{"formula": "In₇Pd₃", "sg": "Im-3m", "xc": "r2SCAN", "mean atomic volume [Å³ per atom]": 21.5}
{"formula": "CN₅Ti₃V₃", "sg": "P3m1", "xc": "r2SCAN", "ΔE_f [eV per atom]": -1.45}
{"formula": "C₈H₂₀Cu₂I₂N₄S₄", "sg": "P-1", "case": "pressurized to 0.5 GPa", "xc": "HSE06+D3(BJ)", "remark": "doubtful", "reciprocal of the direction-averaged inverse hole effective mass [m₀]": 6.110}
{"formula": "FeIr₂Mg", "sg": "Fm-3m", "xc": "r2SCAN", "mean atomic volume [Å³ per atom]": 14.0}
{"formula": "GeS₂Sc₄Si", "sg": "P2/m", "xc": "MACE-MPA-0 (machine-learned potential)", "ΔE_f [eV per atom]": -1.30}
{"formula": "Hf2ZrNi4Si4", "sg": "Immm", "case": "-1% uniaxial strain along [001]", "xc": "r2SCAN", "a-axis lattice constant [Å]": 3.840, "b lattice parameter [Å]": 6.370, "unit-cell parameter c [Å]": 12.46, "ρ_calc [g/cc]": 8.665, "mean NN distance [Å]": 2.432, "minimum distance from Ni to its nearest neighbors [Å]": 2.312}
{"formula": "Ba2ZnBi2", "sg": "Ibam", "xc": "PBEsol", "ΔE_f [eV per atom]": -0.77}
{"formula": "Ba₂LaO₆Ta", "sg": "R-3", "case": "under biaxial strain of -1.5% in the (11-20) plane", "xc": "HSE06", "remark": "doubtful: two programs disagree under PBEsol", "m_e* [m₀]": 0.74}